At the BEEF-vdW level, trigonal La2Pt3NiIn2 (space group No. 156) (remark: doubtful: it includes the strain energy of another functional's geometry) shows a heat of formation of -0.77 eV per atom.
At the DFT-PBEsol level, the (1 0 0) orthorhombic ZnVO3 surface (space group No. 62) (7.7 Å thick layer) shows a net magnetization of 0.20 Bohr magnetons per atom.
According to MACE-MPA-0 (machine-learned potential), a neutral Mg vacancy in Mg2Ni3B (space group R-3m) (24-atom cell, from the pure elements) has a ΔEf of 1.36 eV.
At the WC level, a neutral Sb antisite on the In site in monoclinic InGa2P2Sb (space group No. 8) (36-atom cell, chemical potentials of the pure elements) (remark: doubtful: it includes the strain energy of another functional's geometry) shows a ΔEf of 1.76 eV.